[r2SCAN meta-GGA] YMn2Ga4 (I4/mmm), (101) surface, 12.1 Å film: work function = 4.55 eV
[HSE06 hybrid DFT] CaZnSn (F-43m, no. 216), (110) face, 7.0 Å thin film (remark: doubtful: it includes the strain energy of another functional's geometry): surface energy = 0.76 J/m²
[r2SCAN meta-GGA] TiNbMo6 (Amm2, no. 38), neutral molybdenum-site vacancy (site 1 of 4), vs. pure elements, 32 atoms/cell: formation energy = 4.45 eV
[DFT (PBEsol)] La4SbP2Se (P2/m, no. 10), arsenic on the phosphorus site (site 1 of 2), substitution level 1/8: substitution energy = 0.05 eV